Calculated properties

When C on N's site next to Y on Al's site in wurtzite AlN in P63mc (charge 0, spin 1/2, about C3v symmetry, nucleus: Al with 4 N at 1.90 to 1.92 Å, 2.73 Å from the atom with the most spin) is calculated with DD-PBE0 on HSE06 geometries (remark: the isotropic part lacks core polarization), the isotropic ²⁷Al hyperfine coupling a is -4.75 MHz and the axial ²⁷Al hyperfine coupling b (A∥ = a + 2b) is 0.54 MHz.
When a Taᵢ center in Si₂CN₄ (silicon carbodiimide nitride) in Aea2 is calculated with DD-RSH-CAM (remark: a lower state may be missing; spin-orbit coupling matters here, and is left out; less sure for a partly filled d or f shell; a charge may not be stable; this method missed its lab check), the transition level above valence band (+3/+2) is 1.34 eV, the transition level below conduction band (+3/+2) is 6.11 eV, the transition level above valence band (+1/0) is 3.57 eV, the transition level below conduction band (+1/0) is 3.88 eV, the transition level above valence band (0/-1) is 3.78 eV and the transition level below conduction band (0/-1) is 3.68 eV.
When NiAl₃ (nickel trialuminide) in Pnma (Fe3C-type structure (c < a < b), uniaxial tension along [100]) is calculated with RPBE, the true tensile stress (at 12.5% tensile strain) is 10.6 GPa, the true tensile stress (at 13.8% tensile strain) is 10.4 GPa and the true tensile stress (at 15% tensile strain) is 10.1 GPa.
We ran rev-vdW-DF2//r2SCAN+rVV10 on the removal of one surface atom as InCl3(g) on initially clean amorphous InGaZnO₄ after adsorption of 7.7 HCl/nm² (1.16 nm² surface cell) (remark: not checked against measurements; a rebuilt layer, which a real surface needn't reach; an upper bound; one patch of a glass that a learned potential made) and found that its removal energy (at the easiest site found, with any ligands taken from the surface) is 3.80 eV.
When an O atom (neighbours Zn at 1.94 Å (which has 4 O), Zn at 2.00 Å (4 O), In at 2.11 Å (4 O), In at 2.11 Å (6 O); 2.87 Å from the defect) at an O vacancy holding two H (charge 0; as two H on metals; the missing O was bonded to 1 In and 2 Zn; nearest metals Zn at 1.9 Å, In at 2.1 Å, Zn at 2.1 Å, Zn at 2.8 Å and Zn at 3.0 Å) in amorphous In-Ga-Zn oxide (In:Ga:Zn = 5:1:6) is calculated with r2SCAN (remark: such values missed their lab check; a learned potential made the glass; includes a lasting rearrangement of the glass), the quadrupole coupling C_Q of ¹⁷O is -2.69 MHz and the field-gradient asymmetry η is 0.61.
When VSi₂ (vanadium disilicide) in P6₂22 (C40-type, [101̄0] tensile loading, transverse and shear stresses relaxed) is calculated with r2SCAN, the lowest phonon frequency (over a small supercell's wavevectors without the translations, negative if imaginary, at 12.5% tensile strain) is 3.19 THz.
We ran rev-vdW-DF2 on the reaction Al(CH3CH(CH2)CH3)3Cl* → Al(CH3CH(CH2)CH3)2Cl* + CH3CH(CH2)CH3* on Al/Cu-terminated η2-CuAl(001) (axes b < c < a) (remark: this method missed its lab check) and found that its activation barrier from the adsorbed reactant is 0.73 eV.
When the Bi_{Ge}–P_{Ge} center in alpha-germanium (experimental lattice parameters, q = +1, S = 1/2, approximately Cs symmetry) is calculated with r2SCAN on HSE06 geometries (remark: this charge is never the stable one), the net spin on all the Bi atoms is 0.11 electrons, the net spin on all the Ge atoms is 0.66 electrons and the net spin on all the P atoms is 0.23 electrons.
When the band of the Mo-O stretch of OH bonded to Mo (one mode per cell) at the reacting site after the step O-MoO2Cl* + H2O → O-MoO2(OH)* + HCl (earlier: MoO2Cl2 binds at O-H and loses Cl as HCl) on hydroxylated (1̄11) surface of monoclinic HfO₂ with 2.3 terminal OH/nm² and 2.3 bridging OH/nm² (cell area 1.3 nm²) is calculated with rev-vdW-DF2 (remark: the product may have lower forms), the mean length of the stretching bonds is 1.882 Å.
When the reaction O-H* + O-Ta(NtBu)(NMe2)2* → (O)2Ta(NtBu)(NMe2)* + HNMe2 (later ligand exchange; following O-H* + Ta(NtBu)(NMe2)3 → O-Ta(NtBu)(NMe2)2* + HNMe2; the grafted Ta is bonded to one O of the surface) on a-SiO₂ at a surface coverage of 4.1 OH/nm² (1.45 nm² supercell) is calculated with HSE06-D3(BJ)//r2SCAN+rVV10 (remark: not checked against measurements; one patch of a glass that a learned potential made), the reaction energy (to the separated products, at the best site found) is 0.29 eV.
When Li-doped ZnSe (F-43m, 6.25% of Zn sites substituted, 1.4×10²¹ cm⁻³) (periodic charge-neutral doping, pristine r2SCAN lattice constants, SOC not included) is calculated with r2SCAN (remark: the same calculation in HSE06 missed its lab check), the calculated change in the band gap on doping (between the host-like band edges) is 0.145 eV.
When Y-doped layered hexagonal Zn₀.₆₇Mg₀.₃₃O with charge-compensating cation vacancies (Y on 12.5%, vacancies on 6.25% of cation sites), layers held flat (zero pressure, one Zn₂₃Mg₁₆Y₆O₄₈ SQS) is calculated with r2SCAN (remark: not checked against measurements), the energy relative to the wurtzite phase is 19.7 meV per formula unit.